Computed values

## t-ZrO2 (001) slab in vacuum (P42/nmc, 4 cation layers), indexing cell: 3.6 × 3.6 × 5.2 Å, in-plane lattice: relaxed, reference area: as cut, surfaces: bare
r2SCAN+rVV10 results
remark: not checked against measurements; the film left that phase as it relaxed, and what it became depends on the search
excess energy per surface area (mean of both faces, relative to the crystal): 1.196 J/m²
energy relative to the bulk monoclinic (P21/c) phase: 543.1 meV per cation
magnitude of the difference between its faces' vacuum levels: 0.00 eV

## 4H-SiC(0001), with one OH on each top Si atom, after replacing 1.0 OH per nm² by Cl, reaction OH(surface) + HCl(g) → Cl(surface) + H2O(g), 0.98 nm² cell
(RPA+rSE)@PBEsol//r2SCAN+rVV10 results
remark: r2SCAN+rVV10 missed its lab check on metals; on the hexagonally stacked one of this polytype's two terraces; the starting surface has a lower form
mean reaction energy (from zero up to this coverage): 0.41 eV